{"formula": "rhombohedral AlVTi₅C₃", "sg": "R3m", "case": "+0.5% uniaxial strain along [0001]", "xc": "DFT (PBEsol)", "volume per atom [Å3/atom]": 12.7}
{"formula": "trigonal Mo₅NbN₃", "sg": "P3m1", "xc": "HSE06 hybrid DFT", "volume per atom [Å3/atom]": 12.0}
{"formula": "cubic InSr", "sg": "Pm-3m", "xc": "HSE12s", "electronic density of states near the Fermi level (within about 0.2 eV) [states/eV per atom]": 0.425, "average Fermi velocity [10⁵ m/s]": 9.793, "arithmetic mean of the Voigt and Reuss shear moduli [GPa]": 17.95, "E_VRH [GPa]": 44.66, "energy relative to the R-3m phase [meV atom⁻¹]": -96.18, "Poisson's ratio (Voigt–Reuss–Hill average)": 0.244}
{"formula": "tetragonal USbBi", "sg": "P4/nmm", "xc": "LDA+SOC", "electronic density of states near the Fermi level (within about 0.4 eV) [states/eV per atom]": 1.737, "largest local magnetic moment (spin contribution) [μ_B]": 1.440, "maximum magnitude of the site-projected orbital moment [μ_B]": 2.756}
{"formula": "cubic Co₃W", "sg": "Pm-3n", "xc": "r2SCAN meta-GGA", "electronic density of states near the Fermi level (within about 0.2 eV) [states/eV per atom]": 0.721, "spin polarization near the Fermi level [%]": -87.49, "arithmetic mean of the Voigt and Reuss shear moduli [GPa]": 81.94, "E_VRH [GPa]": 222.9, "elastic tensor component C11 [GPa]": 398.0, "elastic tensor component C12 [GPa]": 198.9}
{"formula": "NbIr2Al", "sg": "Fm-3m", "xc": "BLYP", "formation energy from the elements [eV per atom]": -0.57}
{"formula": "monoclinic CoZr₂Ge", "sg": "P2₁/m", "case": "-1% biaxial strain in the (010) plane", "xc": "DFT (PBEsol)", "volume per atom [Å3/atom]": 17.1}
{"formula": "tetragonal Hf₃SiO₈", "sg": "I-42m", "xc": "HSE06 hybrid DFT", "volumetric mass density [g/cm³]": 9.075, "mean nearest-neighbour (NN) spacing [Å]": 1.879, "a-axis lattice constant [Å]": 4.935, "unit cell dimension c [Å]": 10.39, "average Hf-site bond length (first coordination sphere) [Å]": 2.106}
{"formula": "La6HfNbBi10", "sg": "P-31m", "xc": "PET-OMAD-S (machine-learned potential)", "volume per atom [Å3/atom]": 29.1}
{"formula": "tetragonal CrSrO₂", "sg": "P4/mmm", "case": "on the lattice of SrCuO2", "xc": "PET-OMat-S (machine-learned potential)", "elastic tensor component C44 [GPa]": 69.89, "Poisson's ratio (Voigt–Reuss–Hill average)": 0.201, "polycrystalline longitudinal sound velocity [km/s]": 6.955, "polycrystalline transverse sound velocity [km/s]": 4.254, "Debye temperature (elastic) [K]": 586.3}
{"formula": "tetragonal NiPt₆Ru", "sg": "P4/mmm", "xc": "HSE06 hybrid DFT", "net magnetization [Bohr magnetons per atom]": 0.79}
{"formula": "orthorhombic Sn₃Nb₂Ge", "sg": "Fdd2", "case": "-1.2% uniaxial strain along [001]", "xc": "r2SCAN meta-GGA", "volume per atom [Å3/atom]": 21.3}